First-principles data

Calculations on CaLaCu₃ (Cmcm, no. 63) with DFT-r2SCAN yield a computed electronic band gap of 0.00 eV.
With DFT-r2SCAN, we obtain for Cd2UO5 (C2/c) an E_form of -2.29 eV atom⁻¹.
Calculations on Sc₂OsZn (P4/mmm, no. 123) with r2SCAN+rVV10 yield a computed electronic band gap of 0.00 eV.
With DFT-r2SCAN, we obtain for ordered HfGe₀.₂₅Si₁.₇₅ (P1̄, no. 2) a shear modulus G of 96 GPa and a Young modulus of 233 GPa.
Calculations on LaBi₃Te₆ (R3m, no. 160) with DFT-HSE06 yield an E_form of -0.62 eV atom⁻¹.
With HSEsol, we obtain for ZrGe2O6 (P-31m) a computed E_g^dir of 5.57 eV, a computed band gap including spin-orbit coupling of 5.38 eV, a crystallographic density D_x of 6.02 g/cc and a decomposition energy ΔE_d (compound minus competing phases) of 40 meV atom⁻¹.
Calculations on CdWN₂ (P6₃/mmc, no. 194) with r2SCAN+rVV10 yield a crystallographic density D_x of 10.76 g/cc, a decomposition energy ΔE_d (compound minus competing phases) of 128 meV atom⁻¹, a cohesive energy of 5.09 eV atom⁻¹ and a total DOS at the Fermi energy of 0.22 per eV per atom.
In the lab, RuSi (phase not stated) shows a formation enthalpy of -84.098 kJ/mol, or -0.43581 eV/atom. Calculations on CsCl-type RuSi (Pm-3m) with DFT-r2SCAN yield an E_form of -0.65 eV atom⁻¹.
Calculations on LaAg2In (Fm-3m) with DFT-r2SCAN yield a shear modulus G of 21 GPa and a Young modulus of 56 GPa.
With DFT-r2SCAN, we obtain for the (121) surface of Ni4Ir (I4/m) a work function φ of 5.06 eV.
Calculations on BiCu₈Ga₇O₁₆ (P1, no. 1) with DFT-r2SCAN yield a r2SCAN electronic dielectric constant of 5.87.
With DFT-r2SCAN, we obtain for MgPd8Sb2 (P4/mmm) a magnetic moment of 0.00 μ_B/atom.